{"formula": "RbKAl2Sn2", "sg": "P4mm, No. 99", "xc": "r2SCAN", "enthalpy of formation [eV per atom]": -0.2}
{"formula": "LaGaAl2", "sg": "Cmcm, No. 63", "xc": "r2SCAN", "enthalpy of formation [eV per atom]": -0.5}
{"formula": "LaCoC2", "sg": "Cc, No. 9", "xc": "r2SCAN", "enthalpy of formation [eV per atom]": -0.3}
{"formula": "Zr3CuO", "sg": "Cmcm", "xc": "r2SCAN", "enthalpy of formation [eV per atom]": -1.3}
{"formula": "Ca2As3", "sg": "P2/c, No. 13", "xc": "r2SCAN", "enthalpy of formation [eV per atom]": -1.0}
{"formula": "C11H12O5N2", "sg": "P1, No. 1", "xc": "r2SCAN+rVV10", "enthalpy of formation [eV per atom]": -0.3}
{"formula": "Y4Au9Al13", "sg": "P-6m2, No. 187", "xc": "r2SCAN", "enthalpy of formation [eV per atom]": -0.7}
{"formula": "glaserite-type Tl2MoO4", "xc": "r2SCAN", "enthalpy of formation [eV per atom]": -1.7}